Mo substituting for Ag in AgInTe2 (I-42d) (25% Mo) was studied in TASK (remark: doubtful: the run may have ended in a false, metastable or unconverged electronic or spin state), where its computed energy gap between occupied and unoccupied states equals 0.000 eV. Within HSE06, Gd substituting for Y in Y2ScIn3Se6 (C2/m) (1 in 6) (remark: doubtful) is found to have a computed energy gap between occupied and unoccupied states of 1.021 eV. Within HISS, Ca_W in WBa2O5 (Pnma, No. 62) (1 out of 4) is found to have a computed energy gap between occupied and unoccupied states of 2.562 eV, a total magnetization of the cell of 2 Bohr magnetons and a highest spin moment of any atom of 0.884 Bohr magnetons. As_Te (site 1 of 3) in Hg2Cd2STe3 (Cm, No. 8) (As doping level: 16.7%) was studied in HSE06, where its computed energy gap between occupied and unoccupied states equals 0.000 eV.